Calculated properties

crystal	symmetry	functional	result
rhombohedral Ca<sub>3</sub>BiRu<sub>4</sub>O<sub>14</sub>	R-3m, rhombohedral	HSE	computed smallest direct gap 0.77 eV
Ba3Ag2N	C2/c	r²SCAN	formation energy -0.34 eV per atom